{"compound": "tetragonal Ti-Ag compound Ti2Ag", "space_group": "I4/mmm, no. 139", "system": "+3% uniaxial strain along [110], other dimensions held", "method": "PW91", "near-Fermi-level density of states (DOS, window half-width ≈ 0.2 eV) [states/eV per atom]": 0.703, "mean Fermi speed [10⁵ m/s]": 3.365}
{"compound": "cubic Ti-Ag-Cu compound TiAgCu2", "space_group": "Fm-3m, no. 225", "method": "PBE", "near-Fermi-level density of states (DOS, window half-width ≈ 0.2 eV) [states/eV per atom]": 0.817, "mean Fermi speed [10⁵ m/s]": 3.203, "polycrystalline shear modulus in the Voigt-Reuss-Hill approximation [GPa]": 37.93, "isotropic Young's modulus in the Voigt–Reuss–Hill (VRH) scheme [GPa]": 103.5, "stiffness matrix element C11 [GPa]": 142.4, "stiffness matrix element C12 [GPa]": 119.2}
{"compound": "trigonal MoSnSeTe3", "space_group": "P3m1, no. 156", "method": "rev-vdW-DF2", "near-Fermi-level density of states (DOS, window half-width ≈ 0.2 eV) [states/eV per atom]": 0.363}
{"compound": "orthorhombic Fe-Co-Ni compound Fe3Co2Ni", "space_group": "Cmmm, no. 65", "system": "-1% uniaxial strain along [010]", "method": "PBE", "near-Fermi-level density of states (DOS, window half-width ≈ 0.2 eV) [states/eV per atom]": 0.948, "near-EF spin polarization [%]": -72.13, "maximum local spin moment [μB]": 2.731, "E(ε) − E(0) [meV per atom]": 0.137, "σ (uniaxial, tension positive) [GPa]": -0.945}